Computed values

Within RPBE, hydrogen at the coincidence-lattice interface of iridium (111) with the nitrogen-terminated (0001) face of WC-type TaN (one solute atom per 1.02 nm², matched at 16:13 surface cells, rotated by 13.9°, TaN strained by 2.7% and 2.7%) (remark: the same calculation in r2SCAN missed its lab check; an idealized interface, with no sites tried inside the TaN; the fracture surfaces are metastable) is found to have a ΔW_sep per solute atom (Rice-Wang), solute on the TaN fracture surface, negative for embrittlement of -1.05 eV.
A tin atom occupying a hafnium lattice site in monoclinic hafnia (charge -1, spin 1/2, about C1 symmetry, nucleus: O with 3 Hf at 2.11 to 2.18 Å, 2.51 Å from the atom with the most spin) was studied in HSE06 (remark: this charge is never the stable one), where its ¹⁷O principal hyperfine coupling constant (smallest in magnitude) equals -30.1 MHz, its ¹⁷O principal hyperfine coupling constant (middle by magnitude) equals -30.2 MHz, its principal component of A(¹⁷O) with the largest absolute value equals -49.2 MHz and its A_iso^core(¹⁷O) equals 4.58 MHz.
Within rev-vdW-DF2//r²SCAN+rVV10, the etch step (*O)3SiF + HF(g) → (*O)2SiF2 + *OH (HF breaking the Si-O back bond, with a neighbouring group of the surface as the proton's relay) on amorphous SiO2 slab with an areal density of 4.1 OH per nm² (at a site where one Si atom starts bonded to F at 1.59, O at 1.60, O at 1.63, O at 1.63 Å, 1.45 nm² cell) (remark: not checked against measurements; one patch of a glass that a learned potential made; one site of one small amorphous model; the reference surface relaxed to a lower form; the surface is metastable, as it has a lower form) is found to have an adsorption energy before reaction (negative if bound) of -0.59 eV, a reaction energy with the separated reactants as the zero of energy of -1.38 eV and a minimum ΔE_rxn over the sites sampled (separated reactants → product) of -1.53 eV.
Within PBE0-D3(BJ)//ωB97X-D3(BJ), gaseous GeCl3(NHtBu) (name: (tert-butylamino)trichlorogermane) (remark: not checked against measurements) is found to have an IE_v of 9.22 eV, an AEA of 1.41 eV and a first VDE of the corresponding monoanion of 3.07 eV.
Within r²SCAN+rVV10, the reaction Ru(EtCp)(NC4H4) → Ru(EtCp)* + NC4H4* (Ru(EtCp)(NC4H4) = (ethylcyclopentadienyl)(pyrrolyl)ruthenium) at a full inhibitor layer of acetylacetone (enol) (bound by Hacac → C5H7O2* + ½ H2; 2.5 per nm²) on pristine Ru(0001) (1.57 nm² cell) (remark: an unconfirmed saddle; the inhibitors move aside, over an unknown barrier) is found to have a Bader net atomic charge of the reacting N at the saddle point of -1.25 e.
Within scalar-relativistic ωB97M-V, an isolated pair of neutral Te and Lu atoms (lowest electronic state found, classical scattering by the repulsive part of the potential, by centre-of-mass energy) (remark: not checked against measurements) is found to have a transport cross section at 100 eV of 5.71 Å², a transport cross section at 300 eV of 3.63 Å², a transport cross section at 1000 eV of 2.05 Å² and a transport cross section at 3000 eV of 1.15 Å².
Within ωB97M-V//ωB97X-D3(BJ), gaseous BI (name: boron monoiodide) is found to have an IE_v of 9.48 eV and an adiabatic IP of 9.28 eV.
Within HSE06, defect complex of Sn_Ga and F near the interface of amorphous Al2O3 on amorphous InGaZnO4 (0.6 Å into the amorphous InGaZnO4 from interface 1) (remark: one site in one model; shallow levels aren't counted; includes a wider rearrangement of the stack) is found to have a stable charge state at the a-InGaZnO4 VBM of 2 e and a defect charge state with the Fermi level at the conduction band edge of amorphous InGaZnO4 of 0.00 e.
Within HSE06 band edges on the r²SCAN+rVV10 line-up, a shorted capacitor of wurtzite Ga0.67Sc0.33N (0001) between N-ended NbN(111) electrodes (8 cation planes thick, ordered alloy with zigzag chains of the rarer cation, rock-salt NbN strained to fit the film, abrupt single-domain model) (remark: this method missed its lab check; the electrode is strained by up to 6.2%; an electrode reconstructed) is found to have an electron Schottky barrier height with polarization pointing away from the interface of 2.31 eV, an electron barrier height for polarization directed toward the interface of 1.77 eV, a hole barrier Φ_h at the interface with negative bound polarization charge of 1.99 eV and a hole barrier height for polarization directed toward the interface of 2.52 eV.
Within HSE06 on r²SCAN geometries, an O atom (bonded to 3 In and 1 Zn; 3.35 Å from the defect) at interstitial H (charge +1; as a hydroxyl; nearest metals In at 2.5 Å, In at 2.6 Å, In at 2.9 Å, In at 3.2 Å and Zn at 3.2 Å) in amorphous In-Zn-O with In:Zn = 1:1 (remark: such values missed their lab check; a learned potential made the glass; includes a lasting rearrangement of the glass) is found to have a ¹⁷O quadrupole coupling constant (C_Q) of 1.87 MHz.
Within r2SCAN, N at O's lattice site in an m-HfO2(010) stack between W(110) electrodes (9.8 Å from the electrode's outer plane at interface 1, in the monoclinic HfO2, at a site bonded to 3 Hf, 9.4×10¹³ per cm²) (remark: one site in one model; not checked against measurements) is found to have a formation energy with E_F at the electrode Fermi level, relative to N2 and O2 molecules of 3.68 eV.
Within LAK on r²SCAN geometries, the metal atom (of those within 4 Å) whose 1s level changes most at an O vacancy (charge +2) in InGaZnO4 (amorphous, low density, 5.24 g/cm³) (remark: such values missed their lab check; a learned potential made the glass; some sites aren't minima in HSE06; most sites include a lasting rearrangement of the glass) is found to have a site-averaged magnitude of the ⁶⁷Zn NMR quadrupolar coupling C_Q (20 such Zn sites) of 40.8 MHz, a lowest absolute value of C_Q(⁶⁷Zn) across 20 Zn-occupied sites of 13.6 MHz, an upper end of the range of ⁶⁷Zn C_Q magnitudes across 20 sites occupied by zinc of 58.5 MHz, a ⁶⁷Zn C_Q magnitude std. dev. (1σ, 20 Zn sites) of 14.3 MHz, a size of the quadrupole coupling C_Q of ⁶⁷Zn (mean over the 11 sites where it's bonded to 3 O) of 51.4 MHz and a size of the quadrupole coupling C_Q of ⁶⁷Zn (mean over the 9 sites where it's bonded to 4 O) of 27.8 MHz.
Ga substituting for Ta in amorphous Ta4N5 (mean over sites) was studied in r2SCAN (remark: not checked against measurements; a learned potential made the glass; only 1 site gave a value; sites were chosen for an easy hop of the host's atom), where its activation energy of the vacancy hop relative to that of Ta itself (difference in barriers minus vacancy binding) equals -0.52 eV.
TaCr2 (Fd-3m) (r2SCAN structure) was studied in r²SCAN+SOC, where its specific Sharvin conductance, (001) plane equals 0.709 ×10¹⁵ S/m², its specific Sharvin conductance, (110) plane equals 0.717 ×10¹⁵ S/m² and its specific Sharvin conductance, (111) plane equals 0.711 ×10¹⁵ S/m².
The reaction iPrOH → C3H7O* + H* (by C-H scission; iPrOH = isopropanol) on pristine Cu(111) (0.88 nm² cell, gas at 10 Pa) was studied in transition-state theory on optB88-vdW//r²SCAN+rVV10 (remark: r2SCAN+rVV10 missed its lab check on sticking probabilities; a structure isn't fully relaxed; assumes that the H is carried off; with estimated vibrations), where its log10 of the net turnover frequency in s⁻¹ at 150 °C, neglecting competing reactions equals -7.6, its log10 of the net turnover frequency in s⁻¹ at 250 °C, neglecting competing reactions equals -6.0, its log10 of the net turnover frequency in s⁻¹ at 350 °C, neglecting competing reactions equals -4.9 and its log10 of the net turnover frequency in s⁻¹ at 450 °C, neglecting competing reactions equals -4.1.
scission of surface-bound Mo(C6H6)(CO)3 into surface-bound Mo(CO)3 and C6H6 on Mo(110) predosed with O to 11.4 atoms/nm² (1.75 nm² cell) was studied in harmonic transition-state theory on r²SCAN+rVV10//rev-vdW-DF2 (remark: the same calculation in rev-vdW-DF2 missed its lab check on clean surfaces' barriers; the layer has a lower arrangement that the search missed; the surface itself rearranges; the layer rearranges into a higher form than its reference, and a lower one may exist; only an estimate, as no saddle converged), where its decadic logarithm of the reactive sticking coefficient at 300 °C in the absence of blocking by the layer equals -9.9.